We ran PET-MAD on a (011)-oriented Nd₃Cu₄Ge₄ surface (space group Immm, #71) and found that its transition-state energy for splitting H2 by a learned potential, which relaxed the structures is -0.12 eV, its adsorption energy of whole H2 by a learned potential, which relaxed the structures is -0.21 eV and its energy of H2's fragments side by side by a learned potential, which relaxed the structures is -0.30 eV.

When a (001)-oriented ZrVGe surface (space group I4/mmm, #139) is calculated with PET-MAD, the transition-state energy for splitting H2 by a learned potential, which relaxed the structures is 0.46 eV, the adsorption energy of whole H2 by a learned potential, which relaxed the structures is -0.16 eV and the energy of H2's fragments side by side by a learned potential, which relaxed the structures is -0.23 eV.

When the (001) surface of ZrGeSb (space group P4/nmm) is calculated with PET-MAD, the transition-state energy for splitting H2 by a learned potential, which relaxed the structures is 0.98 eV and the energy of H2's fragments side by side by a learned potential, which relaxed the structures is 0.01 eV.

We ran PET-MAD on a (001)-oriented Os₂Al₂Si surface (space group I4/mmm, #139) and found that its transition-state energy for splitting H2 by a learned potential, which relaxed the structures is 0.53 eV and its energy of H2's fragments side by side by a learned potential, which relaxed the structures is -0.85 eV.

When the (131) surface of NdNiSn2 (space group Cmcm) is calculated with PET-MAD, the transition-state energy for splitting H2 by a learned potential, which relaxed the structures is -0.22 eV, the adsorption energy of whole H2 by a learned potential, which relaxed the structures is -0.41 eV and the energy of H2's fragments side by side by a learned potential, which relaxed the structures is -0.58 eV.

When a (121)-oriented Tm₃Cu₄Ge₄ surface (space group Immm, #71) is calculated with PET-MAD, the transition-state energy for splitting H2 by a learned potential, which relaxed the structures is 0.16 eV, the adsorption energy of whole H2 by a learned potential, which relaxed the structures is -0.18 eV and the energy of H2's fragments side by side by a learned potential, which relaxed the structures is -0.32 eV.

We ran PET-MAD on a (210)-oriented NbNiGe surface (space group Pnma, #62) and found that its transition-state energy for splitting H2 by a learned potential, which relaxed the structures is -0.20 eV, its adsorption energy of whole H2 by a learned potential, which relaxed the structures is -0.39 eV and its energy of H2's fragments side by side by a learned potential, which relaxed the structures is -0.85 eV.